{"formula": "Y2Ge", "sg": "Cmcm", "xc": "r2SCAN meta-GGA", "interband ε2 (0.5 eV)": 28, "interband ε2 (0.75 eV)": 29, "interband ε2 (1 eV)": 27, "interband ε2 (1.25 eV)": 25, "interband ε2 (1.5 eV)": 17, "interband ε2 (2 eV)": 18}
{"formula": "Ba2AgAu2", "sg": "P4/mbm", "xc": "r2SCAN meta-GGA", "interband ε2 (3 eV)": 5.2, "interband ε2 (5 eV)": 4.9}
{"formula": "Ca5Au6Zn", "sg": "Immm, #71", "xc": "r2SCAN meta-GGA", "interband ε2 (0.5 eV)": 89, "interband ε2 (0.75 eV)": 41, "interband ε2 (1 eV)": 24, "interband ε2 (1.25 eV)": 20, "interband ε2 (1.5 eV)": 13, "interband ε2 (2 eV)": 11}
{"formula": "HfPdAg", "sg": "P4/nmm, #129", "xc": "r2SCAN meta-GGA", "interband ε2 (3 eV)": 14, "interband ε2 (5 eV)": 13}
{"formula": "Ti2WPt", "sg": "P4/mmm", "xc": "r2SCAN meta-GGA", "interband ε2 (0.5 eV)": 55, "interband ε2 (0.75 eV)": 45, "interband ε2 (1 eV)": 39, "interband ε2 (1.25 eV)": 40, "interband ε2 (1.5 eV)": 39, "interband ε2 (2 eV)": 27}
{"formula": "Rb2NaMnBr6", "sg": "Fm-3m, #225", "xc": "r2SCAN+U+rVV10", "interband ε2 (0.5 eV)": 6.2, "interband ε2 (0.75 eV)": 2.8, "interband ε2 (1 eV)": 5.3, "interband ε2 (1.25 eV)": 0.73, "interband ε2 (1.5 eV)": 0.25, "interband ε2 (2 eV)": 0.12}
{"formula": "Ba2Pd6AuB", "sg": "R-3m", "xc": "r2SCAN meta-GGA", "interband ε2 (0.5 eV)": 29, "interband ε2 (0.75 eV)": 38, "interband ε2 (1 eV)": 28, "interband ε2 (1.25 eV)": 27, "interband ε2 (1.5 eV)": 20, "interband ε2 (2 eV)": 21}
{"formula": "YPdCuGe2", "sg": "I-4m2", "xc": "r2SCAN meta-GGA", "interband ε2 (0.5 eV)": 19, "interband ε2 (0.75 eV)": 21, "interband ε2 (1 eV)": 28, "interband ε2 (1.25 eV)": 16, "interband ε2 (1.5 eV)": 13, "interband ε2 (2 eV)": 14}
{"formula": "Sc6SeS5", "sg": "C2/m, #12", "xc": "r2SCAN meta-GGA", "interband ε2 (0.5 eV)": 30, "interband ε2 (0.75 eV)": 34, "interband ε2 (1 eV)": 25, "interband ε2 (1.25 eV)": 9.9, "interband ε2 (1.5 eV)": 5.8, "interband ε2 (2 eV)": 3.2}
{"formula": "YIrC", "sg": "P42/mmc, #131", "xc": "r2SCAN meta-GGA", "interband ε2 (0.5 eV)": 34, "interband ε2 (0.75 eV)": 22, "interband ε2 (1 eV)": 18, "interband ε2 (1.25 eV)": 15, "interband ε2 (1.5 eV)": 14, "interband ε2 (2 eV)": 15}
{"formula": "MgRu2Si2", "sg": "P4/mbm, #127", "xc": "r2SCAN meta-GGA", "interband ε2 (0.5 eV)": 55, "interband ε2 (0.75 eV)": 25, "interband ε2 (1 eV)": 29, "interband ε2 (1.25 eV)": 19, "interband ε2 (1.5 eV)": 17, "interband ε2 (2 eV)": 13}
{"formula": "CaRh2Zn3", "sg": "P6/mmm, #191", "xc": "r2SCAN meta-GGA", "interband ε2 (0.5 eV)": 83, "interband ε2 (0.75 eV)": 45, "interband ε2 (1 eV)": 26, "interband ε2 (1.25 eV)": 27, "interband ε2 (1.5 eV)": 21, "interband ε2 (2 eV)": 11}
{"formula": "Ru2Ir", "sg": "Cmcm, #63", "xc": "r2SCAN meta-GGA", "interband ε2 (0.5 eV)": 73, "interband ε2 (0.75 eV)": 51, "interband ε2 (1 eV)": 41, "interband ε2 (1.25 eV)": 36, "interband ε2 (1.5 eV)": 40, "interband ε2 (2 eV)": 46}
{"formula": "Ca2Rh2B", "sg": "C2/c", "xc": "r2SCAN meta-GGA", "interband ε2 (0.5 eV)": 43, "interband ε2 (0.75 eV)": 30, "interband ε2 (1 eV)": 19, "interband ε2 (1.25 eV)": 20, "interband ε2 (1.5 eV)": 18, "interband ε2 (2 eV)": 17}
{"formula": "Mg3PtIn3", "sg": "P63/mmc, #194", "xc": "r2SCAN meta-GGA", "interband ε2 (0.5 eV)": 88, "interband ε2 (0.75 eV)": 70, "interband ε2 (1 eV)": 49, "interband ε2 (1.25 eV)": 45, "interband ε2 (1.5 eV)": 37, "interband ε2 (2 eV)": 26}
{"formula": "YScMg6", "sg": "P4/mmm, #123", "xc": "r2SCAN meta-GGA", "interband ε2 (0.5 eV)": 13, "interband ε2 (0.75 eV)": 25, "interband ε2 (1 eV)": 44, "interband ε2 (1.25 eV)": 39, "interband ε2 (1.5 eV)": 23, "interband ε2 (2 eV)": 19}
{"formula": "HfPt8", "sg": "I4/mmm, #139", "xc": "r2SCAN meta-GGA", "interband ε2 (0.5 eV)": 92, "interband ε2 (0.75 eV)": 69, "interband ε2 (1 eV)": 47, "interband ε2 (1.25 eV)": 32, "interband ε2 (1.5 eV)": 27, "interband ε2 (2 eV)": 21}
{"formula": "Mg3Rh3Ga2", "sg": "Immm, #71", "xc": "r2SCAN meta-GGA", "interband ε2 (3 eV)": 11, "interband ε2 (5 eV)": 8.5}
{"formula": "PtBi3", "sg": "Im-3", "xc": "r2SCAN+rVV10", "interband ε2 (3 eV)": 13, "interband ε2 (5 eV)": 5.9}
{"formula": "Sc4TiPd5", "sg": "P4/mmm, #123", "xc": "r2SCAN meta-GGA", "interband ε2 (3 eV)": 5.4, "interband ε2 (5 eV)": 14}
{"formula": "Sr2Au2Sn3", "sg": "Cmcm, #63", "xc": "r2SCAN meta-GGA", "interband ε2 (0.5 eV)": 25, "interband ε2 (0.75 eV)": 23, "interband ε2 (1 eV)": 19, "interband ε2 (1.25 eV)": 16, "interband ε2 (1.5 eV)": 20, "interband ε2 (2 eV)": 21}
{"formula": "NdPd3S4", "sg": "Pm-3n, #223", "xc": "r2SCAN meta-GGA", "interband ε2 (3 eV)": 9.1, "interband ε2 (5 eV)": 8.2}
{"formula": "CaYMgZn", "sg": "P4mm, #99", "xc": "r2SCAN meta-GGA", "interband ε2 (3 eV)": 9.6, "interband ε2 (5 eV)": 3.8}
{"formula": "EuZn", "sg": "Pm-3m", "xc": "r2SCAN meta-GGA", "interband ε2 (3 eV)": 11, "interband ε2 (5 eV)": 5.3}